DFT results

Q: What does RPBE give for bcc Mo symmetric tilt Σ9 (221)/[1-10] GB with F solute (Γ = 1/0.89 atoms/nm²) (remark: the same calculation in r2SCAN missed its lab check)?
A: The segregation energy from a substitutional site in bulk Mo (negative if bound) (most stable site) is -2.63 eV.